Compound, expt., Functional, Remark, Result
P4mm BaTiO3(110) on P42/mnm ZnF2(100), -, r2SCAN+rVV10, -, work of separation 1.60 J m-2; closest atomic contact across the interface 1.90 Å; dipole potential step across the interface -1.32 eV
Pm-3m RuAl(110) on Pnma YCrO3(100), -, r2SCAN+rVV10, this method failed a lab check: work of separation, work of separation 2.07 J m-2
cubic Pd₁₆S₇(110)/monoclinic ZrSe₃(001) interface, -, r2SCAN+rVV10, this method failed a lab check: work of separation, work of separation 1.21 J m-2
Cu(111)/Al₂O₃(0001) (corundum structure) interface, "Cu on Al2O3 (α): work of adhesion 0.475 J/m² (solid metal, hydrogen atmosphere, high temperature, contact angle)", r2SCAN+rVV10, this method failed a lab check: a work of adhesion's change between two substrates, work of separation 1.12 J m-2; work of adhesion (limited to the metal's work of cohesion) 1.12 J m-2; angle of contact 113 °
cubic Sc₃InN(110)/tetragonal CuAl₂(211) interface, -, r2SCAN+rVV10, -, work of separation 2.22 J m-2; closest atomic contact across the interface 2.67 Å; contact potential across the interface -1.33 eV
monoclinic GaTe(201̄)/trigonal CaCd₂Sb₂(0001) interface, -, r2SCAN+rVV10, -, work of separation 0.29 J m-2; closest atomic contact across the interface 3.05 Å; dipole potential step across the interface -0.31 eV
rhombohedral NaScO₂(0001)/rhombohedral YOF(0001) interface, -, r2SCAN+rVV10, -, work of separation 0.30 J m-2; closest atomic contact across the interface 2.35 Å; dipole potential step across the interface -0.07 eV
rhombohedral PdCoO₂(011̄5)/hexagonal Hf₅Al₃N(0001) interface, -, r2SCAN+rVV10, -, work of separation 5.07 J m-2; closest atomic contact across the interface 1.98 Å; contact potential across the interface 0.96 eV